Task: estimate the LAK result for karelianite (V2O3).
Answer: unit-cell parameter a 5.061 Å and cell parameter along the c axis 14.007 Å
When it is measured, a = 4.952, c = 14.003 Å (corundum, single crystal, metallic phase).